Calculated properties

Compound  System  Functional  Remark  Result
gaseous SeMePh  name: methyl(phenyl)selenium  binary-encounter-Bethe (BEB) theory on G0W0 levels//ωB97X-D3(BJ)  this method missed its lab check  maximum total electron-impact ionization cross section 21.9 Å²
Ru(0001), with a quarter layer of O in hcp hollows (2×2)  band of the C-H stretch of CH bonded to two C and Pt (the lower in wavenumber of 2 such; one mode per cell) at the reacting site after the step Pt(MeCp)Me3 → Pt(MeCp)Me2* + Me*, 1.0 nm² cell  PBEsol  such values missed their lab check in r2SCAN+rVV10; the product may have lower forms  harmonic vibrational frequency 2744 1/cm